{"formula": "Ag5In4Sn", "sg": "Cm", "xc": "DFT (PBEsol)", "volume per atom [Å3/atom]": 20.8}
{"formula": "Sn3ZrSe8", "sg": "P-3m1", "xc": "PBE+D3(BJ)", "volume per atom [Å3/atom]": 25.3}